Relaxed structures from a DFT study of a Si dangling bond (backed by three C) near the interface of Al2O3 on 4H-SiC(0001)

They can include metastable forms and reference structures, such as a clean host or a free molecule. Learned potentials proposed many of the starting structures, and made any amorphous part.

A reaction's end (Al50C75ClH4O81Si75, net moment 1 μB), relaxed in r2SCAN:
286
Lattice="11.0974 0 0 -0.4268 11.0892 0 0.2194 0.2714 24.2736" pbc="T T T"
C 8.17 0.788 0.12
C 10.318 3.072 0.219
C 7.307 3.738 0.207
C 4.274 4.43 0.17
C 6.476 6.648 0.218
C 0.43 8.2 0.201
C 5.576 9.619 0.177
C 0.049 0.082 0.29
C 5.167 1.51 0.309
C 3.422 7.506 0.28
C 8.668 8.905 0.26
C 2.58 10.469 0.281
C 2.205 2.329 0.371
C 1.284 5.229 0.372
C 9.453 5.972 0.42
Si 6.477 0.257 0.798
Si 8.599 2.513 0.786
Si 5.601 3.263 0.836
Si 4.732 6.181 0.761
Si 6.883 8.393 0.786
Si 0.451 1.833 0.878
Si 7.724 5.442 0.894
Si 1.695 7.009 0.862
Si 3.915 9.201 0.899
Si 0.866 9.889 0.878
Si 8.992 10.675 0.852
Si 3.484 1.066 0.976
Si 2.631 4.048 0.994
Si 10.698 4.733 1.047
Si 9.907 7.692 0.983
C 6.466 0.295 2.719
C 8.597 2.519 2.72
C 5.6 3.267 2.744
C 4.733 6.223 2.701
C 6.903 8.436 2.708
C 3.47 1.057 2.82
C 0.489 1.802 2.773
C 2.615 4.023 2.841
C 7.73 5.468 2.782
C 1.747 6.965 2.77
C 9.879 7.703 2.837
C 3.887 9.203 2.773
C 0.911 9.923 2.771
C 9.021 10.666 2.75
C 10.715 4.739 2.878
Si 1.754 0.557 3.412
Si 9.867 1.302 3.388
Si 6.89 2.028 3.358
Si 3.911 2.788 3.428
Si 8.994 4.233 3.426
Si 6.016 4.995 3.381
Si 3.044 5.758 3.409
Si 8.158 7.202 3.399
Si 5.183 7.946 3.351
Si 2.184 8.69 3.405
Si 10.297 9.439 3.411
Si 7.314 10.161 3.369
Si 4.342 10.91 3.406
Si 0.909 3.51 3.455
Si 0.059 6.476 3.455
C 1.762 0.559 5.301
C 9.873 1.307 5.289
C 6.886 2.036 5.268
C 3.905 2.782 5.312
C 0.915 3.513 5.33
C 9.01 4.249 5.312
C 6.024 5 5.282
C 3.047 5.746 5.303
C 0.061 6.474 5.33
C 8.161 7.213 5.292
C 5.18 7.953 5.263
C 2.191 8.691 5.299
C 10.302 9.442 5.298
C 7.314 10.168 5.271
C 4.33 10.912 5.293
Si 6.464 0.312 5.905
Si 3.473 1.053 5.922
Si 0.484 1.788 5.934
Si 8.584 2.528 5.923
Si 5.617 3.275 5.914
Si 2.624 4.017 5.933
Si 10.724 4.746 5.941
Si 7.734 5.49 5.918
Si 4.755 6.235 5.915
Si 1.768 6.969 5.939
Si 9.871 7.714 5.92
Si 6.884 8.448 5.907
Si 3.903 9.185 5.913
Si 0.913 9.923 5.926
Si 9.018 10.671 5.911
C 6.458 0.315 7.789
C 3.474 1.057 7.805
C 0.491 1.789 7.817
C 8.581 2.534 7.813
C 5.621 3.282 7.804
C 2.626 4.016 7.819
C 10.728 4.747 7.823
C 7.748 5.498 7.802
C 4.76 6.238 7.809
C 1.769 6.963 7.824
C 9.877 7.717 7.795
C 6.885 8.454 7.794
C 3.902 9.192 7.808
C 0.919 9.917 7.809
C 9.02 10.676 7.795
Si 8.153 0.804 8.432
Si 5.186 1.554 8.424
Si 2.202 2.289 8.446
Si 10.294 3.015 8.438
Si 4.337 4.506 8.429
Si 9.453 6 8.443
Si 6.479 6.729 8.434
Si 3.474 7.471 8.437
Si 0.483 8.193 8.448
Si 8.597 8.949 8.425
Si 5.611 9.684 8.445
Si 2.619 10.425 8.449
Si 10.736 11.146 8.435
Si 7.321 3.791 8.459
Si 1.339 5.237 8.459
C 8.135 0.801 10.326
C 5.185 1.569 10.296
C 10.283 3.003 10.318
C 4.336 4.502 10.338
C 9.471 6.018 10.314
C 6.494 6.732 10.327
C 3.467 7.474 10.343
C 0.493 8.181 10.34
C 8.601 8.959 10.293
C 5.609 9.685 10.343
C 10.745 11.133 10.321
C 2.211 2.299 10.355
C 7.326 3.814 10.381
C 1.339 5.225 10.363
C 2.619 10.435 10.353
Si 4.781 6.247 10.832
Si 0.488 1.779 10.907
Si 8.566 2.519 10.899
Si 5.625 3.277 10.947
Si 9.013 10.674 10.901
Si 6.424 0.321 10.974
Si 3.495 1.073 10.953
Si 2.626 4.022 10.957
Si 10.7 4.742 10.95
Si 7.805 5.558 11.038
Si 1.76 6.942 10.962
Si 9.869 7.74 10.965
Si 6.906 8.465 10.968
Si 3.909 9.2 10.959
Si 0.919 9.892 10.966
H 0.525 1.734 12.38
O 10.585 4.666 12.533
H 4.89 6.289 12.54
O 9.079 10.749 12.535
O 6.215 0.406 12.61
O 3.622 1.144 12.63
O 8.436 2.451 12.558
O 5.576 3.188 12.617
O 2.772 4.029 12.635
O 1.838 6.902 12.614
O 9.755 7.916 12.62
O 6.994 8.377 12.556
O 3.847 9.308 12.592
O 0.886 9.681 12.612
O 8.028 5.732 12.661
Al 4.288 10.841 13.485
Al 3.953 2.831 13.59
Al 8.112 7.453 13.561
Al 6.89 2.329 13.734
Al 9.357 4.082 13.66
Al 1.899 8.433 13.729
Al 10.134 9.451 13.7
Al 9.559 1.038 13.76
Al 2.522 5.358 13.999
Cl 5.338 6.49 14.002
O 10.327 2.603 14.128
O 10.485 11.125 14.411
O 7.957 1.017 14.608
O 5.11 1.854 14.625
O 7.723 3.754 14.581
O 8.653 8.971 14.617
O 2.688 10.091 14.595
O 3.797 4.218 14.81
O 2.672 7.032 14.79
O 0.397 8.728 14.796
O 2.037 1.683 14.859
Al 1.1 11.057 14.867
O 1.217 4.531 14.989
Al 0.69 2.787 15.071
O 9.763 5.167 15.069
O 5.162 10.403 15.126
O 7.769 6.832 15.282
Al 7.962 5.116 15.723
Al 6.678 11.157 15.773
Al 0.11 5.479 16.018
Al 3.808 9.583 16.046
Al 8.158 8.404 16.23
Al 4.728 1.367 16.267
Al 4.419 4.373 16.441
Al 2.786 7.146 16.534
O 10.938 2.366 16.639
Al 0.347 8.615 16.628
O 0.583 10.676 16.612
O 0.914 6.878 16.719
O 6.215 4.368 16.759
O 4.492 7.975 16.829
O 6.392 1.363 16.892
O 2.282 8.871 16.855
O 7.358 10.013 16.914
O 3.466 11.092 17.009
O 4.06 2.754 17.176
O 9.689 8.493 17.17
O 8.878 5.047 17.333
O 3.229 5.517 17.285
Al 0.226 0.927 17.57
Al 6.834 2.933 17.69
O 0.333 4.667 17.661
O 7.272 7.442 17.719
Al 10.019 3.548 17.761
Al 1.918 10.438 17.85
O 8.513 2.602 18.091
Al 5.607 7.761 18.198
O 1.842 1.093 18.375
Al 1.855 5.16 18.43
Al 8.62 6.468 18.362
Al 3.268 2.11 18.608
O 0.566 9.076 18.632
O 9.653 11.207 18.557
Al 7.1 10.297 18.69
O 5.525 9.463 18.886
Al 9.883 9.083 18.987
O 10.615 2.6 19.244
O 2.368 3.552 19.224
O 2.686 9.993 19.349
Al 9.136 1.444 19.406
O 6.153 3.444 19.359
O 9.805 7.235 19.416
O 4.591 1.171 19.486
O 5.34 6.444 19.512
O 7.35 0.798 19.564
O 8.169 9.295 19.624
O 1.681 6.436 19.688
Al 4.298 10.455 19.674
O 8.115 5.504 19.772
Al 1.768 8.421 19.835
Al 6.457 5.101 19.942
Al 0.994 2.834 20.12
Al 5.92 2.029 20.452
O 3.367 8.125 20.611
Al 9.424 6.285 20.919
O 1.513 1.362 21.038
O 10.196 9.691 20.952
Al 4.417 6.886 21.055
O 9.611 1.147 21.204
O 0.665 4.182 21.188
Al 1.5 5.813 21.429
Al 8.506 9.18 21.414
O 4.509 10.319 21.437
Al 11.153 0.253 21.486
O 1.359 9.101 21.522
O 4.423 2.551 21.602
O 3.416 5.467 21.601
O 11.016 6.846 21.732
O 8.278 7.391 21.72
O 7.203 2.332 21.793
O 6.432 5.136 21.783
O 5.722 7.872 21.849
O 9.242 4.689 22.015
Al 3.019 9.332 22.041
O 7.262 10.354 21.976
Al 2.98 1.442 22.121
Al 8.256 0.936 22.384
Al 7.652 3.951 22.514
Al -0.013 8.524 22.524
Al 5.746 9.59 22.487
Al 3.943 4.063 22.61
Al 6.876 6.777 22.565
Al 10.836 4.205 22.734
O 2.755 10.964 23.031
O 0.389 0.357 23.139
O 3.52 8.047 23.127
O 9.362 9.15 23.119
O 2.6 2.822 23.169
O 1.222 5.26 23.218
H 5.361 1.773 23.489
H 9.726 6.292 23.606

A reaction's end (Al50C75ClH4O81Si75, net moment 1 μB), relaxed in r2SCAN:
286
Lattice="11.0974 0 0 -0.4268 11.0892 0 0.2194 0.2714 24.2736" pbc="T T T"
C 8.17 0.785 0.119
C 10.318 3.069 0.22
C 7.306 3.735 0.209
C 4.274 4.427 0.171
C 6.476 6.645 0.219
C 0.429 8.196 0.202
C 5.577 9.616 0.176
C 0.049 0.079 0.29
C 5.167 1.507 0.309
C 3.422 7.502 0.278
C 8.668 8.902 0.258
C 2.58 10.465 0.281
C 2.205 2.326 0.373
C 1.284 5.226 0.374
C 9.452 5.968 0.422
Si 6.476 0.254 0.798
Si 8.598 2.51 0.788
Si 5.6 3.26 0.838
Si 4.732 6.179 0.762
Si 6.883 8.389 0.787
Si 0.45 1.83 0.88
Si 7.723 5.439 0.897
Si 1.695 7.006 0.864
Si 3.915 9.197 0.898
Si 0.865 9.886 0.879
Si 8.992 10.672 0.852
Si 3.484 1.062 0.977
Si 2.63 4.045 0.997
Si 10.697 4.731 1.05
Si 9.907 7.689 0.984
C 6.464 0.291 2.719
C 8.595 2.516 2.721
C 5.597 3.263 2.745
C 4.731 6.219 2.703
C 6.901 8.432 2.709
C 3.468 1.054 2.821
C 0.486 1.798 2.774
C 2.613 4.02 2.843
C 7.727 5.465 2.784
C 1.745 6.962 2.771
C 9.877 7.7 2.838
C 3.885 9.199 2.773
C 0.909 9.919 2.771
C 9.018 10.662 2.75
C 10.713 4.735 2.88
Si 1.752 0.553 3.413
Si 9.864 1.298 3.39
Si 6.888 2.023 3.361
Si 3.909 2.785 3.431
Si 8.991 4.229 3.429
Si 6.014 4.991 3.384
Si 3.042 5.755 3.412
Si 8.155 7.198 3.402
Si 5.181 7.942 3.354
Si 2.182 8.687 3.407
Si 10.295 9.436 3.413
Si 7.311 10.157 3.371
Si 4.34 10.906 3.407
Si 0.906 3.507 3.457
Si 0.056 6.473 3.457
C 1.759 0.556 5.301
C 9.869 1.303 5.29
C 6.881 2.03 5.271
C 3.901 2.778 5.314
C 0.912 3.51 5.332
C 9.006 4.245 5.315
C 6.02 4.996 5.285
C 3.044 5.742 5.306
C 0.057 6.471 5.332
C 8.157 7.209 5.295
C 5.176 7.947 5.266
C 2.188 8.687 5.3
C 10.298 9.439 5.299
C 7.309 10.162 5.272
C 4.326 10.908 5.294
Si 6.46 0.306 5.909
Si 3.469 1.049 5.923
Si 0.48 1.785 5.934
Si 8.579 2.524 5.926
Si 5.613 3.27 5.917
Si 2.621 4.013 5.938
Si 10.72 4.743 5.943
Si 7.729 5.486 5.923
Si 4.752 6.23 5.922
Si 1.764 6.966 5.943
Si 9.866 7.71 5.923
Si 6.879 8.443 5.912
Si 3.899 9.181 5.915
Si 0.909 9.92 5.926
Si 9.013 10.666 5.913
C 6.452 0.306 7.794
C 3.469 1.053 7.806
C 0.486 1.786 7.816
C 8.576 2.528 7.816
C 5.617 3.275 7.807
C 2.622 4.012 7.825
C 10.723 4.744 7.824
C 7.741 5.493 7.806
C 4.755 6.231 7.816
C 1.764 6.961 7.828
C 9.87 7.715 7.797
C 6.878 8.447 7.8
C 3.897 9.187 7.81
C 0.913 9.916 7.807
C 9.013 10.67 7.796
Si 8.147 0.798 8.436
Si 5.182 1.547 8.426
Si 2.197 2.285 8.45
Si 10.289 3.011 8.438
Si 4.333 4.499 8.44
Si 9.447 5.997 8.443
Si 6.472 6.722 8.448
Si 3.47 7.465 8.444
Si 0.477 8.194 8.446
Si 8.587 8.944 8.431
Si 2.613 10.421 8.447
Si 10.729 11.144 8.432
Si 7.315 3.785 8.463
Si 1.335 5.234 8.463
Si 5.604 9.675 8.455
C 8.127 0.794 10.331
C 5.18 1.556 10.298
C 10.276 3 10.318
C 4.346 4.484 10.345
C 9.464 6.016 10.315
C 6.479 6.721 10.335
C 3.467 7.479 10.345
C 0.483 8.19 10.332
C 8.587 8.954 10.303
C 2.611 10.432 10.349
C 10.733 11.135 10.315
C 2.205 2.294 10.357
C 7.323 3.805 10.387
C 1.326 5.221 10.368
C 5.598 9.672 10.36
Si 0.481 1.777 10.905
Si 8.563 2.511 10.9
Si 10.693 4.739 10.947
Si 4.771 6.234 10.895
Si 9.006 10.67 10.906
Si 6.416 0.309 10.981
Si 3.488 1.067 10.951
Si 5.625 3.259 10.955
Si 2.624 4.018 10.981
Si 7.799 5.551 11.037
Si 1.742 6.951 10.973
Si 9.867 7.74 10.959
Si 6.896 8.448 10.986
Si 3.892 9.196 10.965
Si 0.908 9.902 10.957
H 3.197 5.82 11.768
H 0.505 1.728 12.38
O 10.586 4.666 12.53
O 9.079 10.749 12.543
O 6.207 0.378 12.617
O 3.618 1.123 12.627
O 8.437 2.44 12.562
O 5.576 3.144 12.624
O 1.723 6.985 12.63
O 9.762 7.919 12.613
O 6.98 8.344 12.581
O 3.786 9.296 12.608
O 0.877 9.733 12.608
O 2.725 3.924 12.674
O 8.04 5.714 12.668
Cl 4.977 6.258 13.002
Al 4.276 10.846 13.501
Al 3.935 2.794 13.604
Al 8.139 7.445 13.557
Al 6.894 2.329 13.734
Al 9.344 4.12 13.653
Al 1.961 8.492 13.696
Al 10.158 9.464 13.688
Al 9.56 1.063 13.754
Al 2.6 5.361 13.991
O 10.316 2.637 14.141
O 10.476 11.147 14.421
O 7.958 1.022 14.61
O 5.09 1.822 14.633
O 7.715 3.765 14.582
O 8.703 8.921 14.624
O 2.714 10.131 14.608
O 2.049 1.694 14.842
O 3.881 4.263 14.809
O 2.798 7.05 14.758
O 0.451 8.784 14.786
Al 1.098 11.058 14.859
O 1.25 4.549 14.977
O 9.748 5.238 15.046
Al 0.703 2.804 15.051
O 5.182 10.384 15.13
O 7.619 6.828 15.232
Al 7.932 5.137 15.716
Al 6.683 11.158 15.774
Al 0.12 5.497 15.981
Al 3.829 9.586 16.058
Al 8.142 8.385 16.222
Al 4.732 1.365 16.285
Al 4.422 4.371 16.469
Al 2.809 7.151 16.51
O 10.965 2.382 16.633
Al 0.359 8.624 16.611
O 0.595 10.685 16.612
O 0.94 6.892 16.657
O 6.215 4.374 16.77
O 4.517 7.969 16.823
O 6.4 1.369 16.893
O 2.304 8.874 16.856
O 7.368 10.007 16.907
O 3.486 11.089 17.03
O 4.056 2.753 17.183
O 9.693 8.466 17.156
O 8.869 5.052 17.312
O 3.231 5.522 17.287
Al 0.236 0.938 17.566
O 0.326 4.699 17.642
Al 6.848 2.937 17.692
Al 10.029 3.558 17.746
O 7.285 7.434 17.714
Al 1.925 10.438 17.852
O 8.526 2.608 18.082
Al 5.62 7.76 18.2
O 1.849 1.093 18.379
Al 1.853 5.165 18.425
Al 8.637 6.465 18.357
O 9.659 11.212 18.545
Al 3.27 2.11 18.62
O 0.572 9.069 18.619
Al 7.111 10.299 18.685
O 5.534 9.464 18.884
Al 9.89 9.073 18.977
O 10.626 2.606 19.232
O 2.364 3.556 19.22
Al 9.145 1.448 19.398
O 6.161 3.444 19.359
O 9.816 7.231 19.417
O 2.685 9.996 19.357
O 4.597 1.171 19.489
O 5.353 6.444 19.513
O 7.362 0.8 19.554
O 8.178 9.292 19.615
O 1.679 6.437 19.686
Al 4.302 10.452 19.672
O 8.13 5.497 19.765
Al 1.772 8.417 19.832
Al 6.47 5.102 19.942
Al 0.995 2.836 20.123
Al 5.923 2.031 20.455
O 3.375 8.122 20.602
Al 9.429 6.281 20.92
O 10.201 9.692 20.947
O 1.516 1.363 21.038
Al 4.422 6.885 21.056
O 9.616 1.152 21.198
O 0.665 4.183 21.189
Al 1.501 5.813 21.43
Al 8.512 9.178 21.409
O 4.513 10.317 21.436
Al 11.155 0.253 21.485
O 1.363 9.088 21.52
O 4.423 2.553 21.601
O 3.417 5.465 21.599
O 11.017 6.842 21.735
O 8.28 7.389 21.712
O 7.205 2.33 21.792
O 6.44 5.136 21.781
O 5.726 7.871 21.849
O 9.244 4.686 22.016
Al 3.023 9.328 22.038
O 7.267 10.354 21.969
Al 2.982 1.439 22.123
Al 8.261 0.935 22.381
Al 7.654 3.949 22.518
Al -0.009 8.52 22.527
Al 5.752 9.59 22.486
Al 3.939 4.062 22.612
Al 6.881 6.777 22.566
Al 10.838 4.204 22.737
O 2.755 10.959 23.029
O 0.388 0.354 23.138
O 3.519 8.039 23.123
O 9.364 9.145 23.116
O 2.6 2.819 23.17
O 1.226 5.256 23.219
H 5.361 1.77 23.489
H 9.724 6.289 23.608

A reaction's end (Al50C75ClH3O81Si75), relaxed in r2SCAN:
285
Lattice="11.0974 0 0 -0.4268 11.0892 0 0.2194 0.2714 24.2736" pbc="T T T"
C 8.169 0.785 0.119
C 10.317 3.069 0.221
C 7.305 3.734 0.21
C 4.272 4.427 0.172
C 6.475 6.644 0.22
C 0.428 8.196 0.204
C 5.576 9.616 0.177
C 0.048 0.079 0.29
C 5.165 1.506 0.311
C 3.42 7.502 0.277
C 8.667 8.901 0.259
C 2.579 10.465 0.281
C 2.204 2.325 0.374
C 1.283 5.225 0.374
C 9.451 5.968 0.423
Si 6.476 0.254 0.799
Si 8.597 2.509 0.789
Si 5.599 3.259 0.839
Si 4.731 6.178 0.763
Si 6.882 8.389 0.788
Si 0.449 1.829 0.88
Si 7.722 5.438 0.898
Si 1.694 7.005 0.864
Si 3.914 9.196 0.898
Si 0.864 9.885 0.88
Si 8.991 10.671 0.853
Si 3.482 1.061 0.978
Si 2.629 4.044 0.998
Si 9.905 7.688 0.985
Si 10.696 4.73 1.05
C 6.462 0.289 2.721
C 8.593 2.513 2.723
C 5.596 3.261 2.747
C 4.729 6.217 2.704
C 6.9 8.43 2.71
C 3.467 1.051 2.823
C 0.485 1.796 2.776
C 2.612 4.017 2.844
C 7.726 5.463 2.786
C 1.744 6.959 2.773
C 9.875 7.697 2.839
C 3.884 9.196 2.773
C 0.908 9.917 2.773
C 9.017 10.66 2.752
C 10.711 4.733 2.881
Si 1.75 0.55 3.414
Si 9.863 1.296 3.391
Si 6.886 2.021 3.362
Si 3.907 2.782 3.432
Si 8.99 4.227 3.43
Si 6.012 4.988 3.385
Si 3.041 5.752 3.413
Si 8.154 7.196 3.404
Si 5.18 7.939 3.355
Si 2.181 8.684 3.408
Si 10.293 9.433 3.414
Si 7.31 10.155 3.373
Si 4.338 10.903 3.409
Si 0.905 3.504 3.458
Si 0.055 6.47 3.458
C 1.757 0.551 5.303
C 9.867 1.298 5.292
C 6.879 2.026 5.273
C 3.9 2.773 5.316
C 0.91 3.505 5.334
C 9.005 4.24 5.317
C 6.018 4.992 5.286
C 3.043 5.738 5.308
C 0.056 6.467 5.334
C 8.156 7.205 5.297
C 5.175 7.944 5.268
C 2.186 8.683 5.302
C 10.296 9.434 5.302
C 7.308 10.159 5.274
C 4.324 10.902 5.296
Si 6.458 0.301 5.912
Si 3.468 1.044 5.924
Si 0.478 1.779 5.936
Si 8.578 2.519 5.927
Si 5.611 3.266 5.92
Si 2.619 4.008 5.938
Si 10.719 4.738 5.945
Si 7.728 5.481 5.923
Si 4.75 6.226 5.923
Si 1.763 6.961 5.944
Si 9.865 7.706 5.926
Si 6.878 8.439 5.914
Si 3.898 9.175 5.919
Si 0.907 9.914 5.929
Si 9.011 10.662 5.916
C 6.45 0.3 7.798
C 3.468 1.046 7.807
C 0.483 1.779 7.818
C 8.574 2.523 7.818
C 5.614 3.272 7.81
C 2.62 4.005 7.824
C 10.723 4.738 7.827
C 7.74 5.487 7.806
C 4.753 6.227 7.818
C 1.763 6.953 7.829
C 9.869 7.709 7.802
C 6.877 8.443 7.802
C 3.894 9.178 7.815
C 0.912 9.907 7.812
C 9.011 10.664 7.8
Si 8.145 0.792 8.44
Si 5.18 1.542 8.428
Si 2.195 2.277 8.447
Si 10.287 3.005 8.44
Si 4.33 4.495 8.443
Si 9.445 5.99 8.445
Si 6.472 6.717 8.445
Si 8.586 8.938 8.434
Si 10.728 11.136 8.436
Si 7.313 3.78 8.463
Si 1.335 5.227 8.465
Si 3.467 7.457 8.452
Si 0.478 8.182 8.451
Si 5.602 9.669 8.458
Si 2.613 10.414 8.451
C 8.124 0.788 10.335
C 5.177 1.555 10.299
C 10.275 2.992 10.32
C 4.33 4.495 10.35
C 9.463 6.007 10.316
C 6.482 6.717 10.332
C 0.488 8.17 10.343
C 8.587 8.947 10.308
C 10.733 11.123 10.32
C 2.202 2.283 10.353
C 7.319 3.801 10.386
C 1.334 5.211 10.372
C 3.463 7.451 10.357
C 5.594 9.665 10.365
C 2.612 10.422 10.353
Si 0.479 1.767 10.906
Si 8.558 2.507 10.903
Si 10.694 4.732 10.949
Si 4.781 6.233 10.869
Si 9.004 10.663 10.912
Si 6.412 0.305 10.983
Si 3.487 1.061 10.954
Si 5.617 3.263 10.953
Si 2.62 4 10.966
Si 7.798 5.545 11.039
Si 1.75 6.929 10.977
Si 9.865 7.729 10.963
Si 6.893 8.443 10.99
Si 3.888 9.181 10.97
Si 0.911 9.887 10.959
H 0.51 1.723 12.38
O 10.578 4.668 12.53
O 9.078 10.744 12.547
O 6.198 0.374 12.618
O 3.613 1.133 12.629
O 8.434 2.441 12.564
O 5.577 3.154 12.621
O 2.745 3.977 12.643
O 1.809 6.9 12.635
O 9.761 7.907 12.617
O 6.967 8.331 12.585
O 3.776 9.291 12.614
O 0.884 9.692 12.605
O 8.026 5.713 12.669
Cl 4.867 6.245 12.954
Al 4.264 10.85 13.499
Al 3.935 2.83 13.603
Al 8.134 7.443 13.56
Al 6.892 2.335 13.737
Al 9.343 4.119 13.659
Al 1.97 8.48 13.702
Al 10.17 9.451 13.695
Al 9.566 1.059 13.756
Al 2.6 5.427 13.93
O 10.321 2.636 14.137
O 10.497 11.143 14.406
O 7.961 1.024 14.61
O 5.092 1.848 14.631
O 7.717 3.766 14.585
O 8.703 8.922 14.623
O 2.706 10.151 14.608
O 2.057 1.728 14.838
O 3.873 4.294 14.797
O 2.808 7.097 14.771
O 0.447 8.751 14.785
Al 1.111 11.096 14.866
Al 0.709 2.838 15.043
O 1.255 4.583 14.95
O 9.748 5.239 15.052
O 5.174 10.398 15.13
O 7.617 6.831 15.234
Al 7.927 5.14 15.72
Al 6.679 11.165 15.774
Al 0.13 5.512 15.971
Al 3.823 9.599 16.06
Al 8.142 8.39 16.223
Al 4.732 1.379 16.279
Al 4.417 4.385 16.455
Al 2.814 7.165 16.521
O 10.969 2.396 16.624
Al 0.362 8.628 16.61
O 0.597 10.7 16.607
O 0.95 6.898 16.673
O 6.214 4.383 16.762
O 4.517 7.986 16.834
O 6.399 1.378 16.891
O 2.303 8.89 16.861
O 7.365 10.013 16.905
O 3.482 11.105 17.029
O 4.055 2.767 17.177
O 9.694 8.474 17.155
O 8.862 5.057 17.315
O 3.236 5.535 17.289
Al 0.235 0.953 17.562
O 0.327 4.706 17.632
Al 6.847 2.948 17.687
Al 10.028 3.568 17.738
O 7.285 7.442 17.716
Al 1.923 10.45 17.854
O 8.526 2.615 18.075
Al 5.621 7.77 18.206
O 1.847 1.106 18.379
Al 1.85 5.178 18.418
Al 8.634 6.47 18.359
O 9.659 11.223 18.54
Al 3.271 2.123 18.614
O 0.571 9.081 18.619
Al 7.112 10.309 18.684
O 5.536 9.475 18.889
Al 9.89 9.078 18.975
O 10.626 2.616 19.225
O 2.363 3.567 19.216
Al 9.146 1.458 19.394
O 6.162 3.452 19.357
O 9.815 7.238 19.417
O 2.683 10.008 19.36
O 4.597 1.181 19.487
O 5.354 6.452 19.517
O 7.362 0.81 19.554
O 8.179 9.301 19.614
O 1.677 6.444 19.686
Al 4.301 10.462 19.674
O 8.129 5.503 19.768
Al 1.772 8.426 19.831
Al 6.469 5.109 19.944
Al 0.996 2.842 20.117
Al 5.925 2.038 20.451
O 3.376 8.131 20.599
Al 9.428 6.285 20.921
O 10.201 9.698 20.949
O 1.514 1.37 21.038
Al 4.42 6.891 21.058
O 9.616 1.16 21.197
O 0.664 4.186 21.188
Al 1.499 5.817 21.429
Al 8.512 9.183 21.408
O 4.512 10.324 21.438
Al 11.154 0.259 21.485
O 1.362 9.09 21.521
O 4.422 2.558 21.601
O 3.415 5.471 21.6
O 11.015 6.845 21.737
O 8.278 7.394 21.712
O 7.204 2.335 21.792
O 6.439 5.141 21.783
O 5.724 7.877 21.852
O 9.243 4.69 22.017
Al 3.022 9.332 22.038
O 7.267 10.359 21.968
Al 2.982 1.443 22.122
Al 8.262 0.941 22.38
Al 7.653 3.953 22.518
Al -0.011 8.523 22.527
Al 5.752 9.596 22.486
Al 3.938 4.065 22.612
Al 6.88 6.781 22.567
Al 10.837 4.205 22.736
O 2.751 10.962 23.03
O 0.384 0.353 23.139
O 3.515 8.04 23.122
O 9.363 9.146 23.118
O 2.599 2.82 23.172
O 1.224 5.257 23.219
H 5.359 1.769 23.49
H 9.723 6.288 23.609
